First-principles data

CIn₂S (P3m1) by DFT-PBEsol → atomic volume 21 Å3/atom